Computed values

With HSE06 on r2SCAN geometries, we obtain for an O atom (bonded to 1 In and 2 Ga at 1.93 to 2.18 Å) in amorphous InGaZnO4 (cooled at 270 K/ps) (defect-free, quenched sample 1) (remark: such values missed their lab check; a learned potential made the glass) a quadrupole coupling C_Q of ¹⁷O of 4.50 MHz.